First-principles data

DFT-PBEsol run on Cu2O (101) surface (P4_32_12, tetragonal), film thickness 3.5 Å finished: work function φ = 4.95 eV; vs experiment: Cu2O (Pn-3m): work function = 4.9 eV (photoemission spectroscopy)
DFT-r2SCAN run on Sr6InAl (100) surface (I4/mmm, tetragonal), film thickness 14.3 Å finished: work function φ = 2.74 eV
DFT-HSE06 run on Mn3Cu4Ge2, thin film exposing the (10-10) face, ~12 Å thick, indexed on the ordered crystal's axes finished: work function φ = 4.28 eV
MS0 run on Zr4Ta2C5 (110) surface (C2/m, monoclinic), film thickness 9.3 Å finished: work function φ = 2.64 eV
DFT (LDA) run on RuNi2Cu2 (10-11) surface (R-3m, rhombohedral), film thickness 8.8 Å finished: work function φ = 5.04 eV
DFT (LDA) run on Pd7AlGe2 (100) surface (I4/mmm, tetragonal), film thickness 4.0 Å finished: work function φ = 4.81 eV
DFT-PBEsol run on MgAu6Zn5 (001) surface (Immm, orthorhombic), film thickness 13.1 Å finished: work function φ = 4.87 eV
DFT-PBEsol run on CaPd2PAs (100) surface (I4mm, tetragonal), film thickness 8.4 Å finished: work function φ = 4.12 eV
DFT-PBEsol run on Ge5Te6 (110) surface (C2/m, monoclinic), film thickness 5.8 Å (remark: doubtful: the cells may differ in a second way, such as a distortion that only some of them made, so their differences needn't come from the stated change) finished: work function φ = 4.62 eV
DFT-HSE06 run on Ti2Co (001) surface (I4/mmm, tetragonal), film thickness 9.5 Å (remark: doubtful) finished: work function φ = 3.98 eV
DFT-r2SCAN run on Au8Ag3In2 (110) surface (Cmmm, orthorhombic), film thickness 21.0 Å finished: work function φ = 4.56 eV
DFT-r2SCAN run on CaCuIn2 (Cmcm), (010) surface, 10.6 Å film finished: work function φ = 2.86 eV
DFT-PBEsol run on L21 TiNi2Sn (110) surface, film thickness 4.3 Å finished: work function φ = 4.53 eV
DFT-r2SCAN run on BaAsF (001) surface (Cmcm, orthorhombic), film thickness 10.7 Å (remark: doubtful) finished: work function φ = 2.79 eV
DFT-HSE06 run on La3ZnIn2 (10-10) surface (P-3m1, trigonal), film thickness 9.4 Å finished: work function φ = 3.16 eV
DFT (LDA) run on HfAuAg, (110) film, about 8 Å thick finished: work function φ = 4.48 eV